Computed values

crystal; symmetry; functional; calculated excess of the least direct gap over the band gap by DD-RSH-CAM [eV]
orthorhombic NbTlO₂Br₂; Amm2; DD-RSH-CAM with spin-orbit coupling; 0.13
chalcopyrite BeGeAs₂; -; DD-RSH-CAM with spin-orbit coupling; 0.37
tetragonal CuNaKAsSe₄; I4̄; DD-RSH-CAM with spin-orbit coupling; 0.23
orthorhombic Ga₂Sc₂Sr₃BaO₁₀; Ama2; DD-RSH-CAM with spin-orbit coupling; 0.00
tetragonal TiZrPb₂O₆; I4mm; DD-RSH-CAM with spin-orbit coupling; 0.53
orthorhombic NH₄In₄I₅; Cmm2; DD-RSH-CAM with spin-orbit coupling; 0.15
monoclinic TlSbO₂; C2/c; DD-RSH-CAM with spin-orbit coupling; 1.22
cotunnite HfO2; Pnma; DD-RSH-CAM with spin-orbit coupling; 0.00
tetragonal CuBS₂; I4̄2d; DD-RSH-CAM with spin-orbit coupling; 0.00
tetragonal ordered Ge₀.₂₅Si₀.₇₅; P4̄m2; DD-RSH-CAM with spin-orbit coupling; 0.25
tetragonal BeZnO₂; I4̄2d; DD-RSH-CAM with spin-orbit coupling; 0.00
trigonal Al₃LiSiSb₂; P3m1; DD-RSH-CAM with spin-orbit coupling; 0.88
NaBi3S5; C2/m; DD-RSH-CAM with spin-orbit coupling; 0.02
B4O3N2; P21/m; DD-RSH-CAM; 0.07
Zn4TeSe3; P-43m; DD-RSH-CAM with spin-orbit coupling; 0.00
tetragonal Al₂SiAs₂Se₂; P4̄2m; DD-RSH-CAM with spin-orbit coupling; 0.24
tetragonal Sn₂ZrO₆; P4₂/mnm; DD-RSH-CAM with spin-orbit coupling; 0.00
monoclinic NaAsS₂; Cc; DD-RSH-CAM with spin-orbit coupling; 0.00
monoclinic TaAsO₆Te; P2₁; DD-RSH-CAM with spin-orbit coupling; 0.09
orthorhombic InGeSiAs; Pmn2₁; DD-RSH-CAM with spin-orbit coupling; 0.13
Y2NF3; P-4m2; DD-RSH-CAM with spin-orbit coupling; 0.82
orthorhombic BeSeO₄; C222₁; DD-RSH-CAM with spin-orbit coupling; 0.00
tetragonal AlGaCu₂Se₄; I4̄2m; DD-RSH-CAM with spin-orbit coupling; 0.00
monoclinic In₄Ag₂Se₇; C2; DD-RSH-CAM with spin-orbit coupling; 0.00
trigonal AlMgCaSiP; P3m1; DD-RSH-CAM; 1.13
tetragonal NbRhO₄; I4₁md; DD-RSH-CAM with spin-orbit coupling; 0.00
2H-GaS; -; DD-RSH-CAM with spin-orbit coupling; 0.71
tetragonal ZnO; P4₂/mnm; DD-RSH-CAM with spin-orbit coupling; 0.00
trigonal Be₂BAsSeS; P3m1; DD-RSH-CAM with spin-orbit coupling; 1.05
chalcopyrite CuBSe2; I-42d; DD-RSH-CAM with spin-orbit coupling; 0.00
rhombohedral SrTiB₂O₆; R3̄; DD-RSH-CAM with spin-orbit coupling; 0.11
CuZn2AlSe4; I-42m; DD-RSH-CAM with spin-orbit coupling; 0.00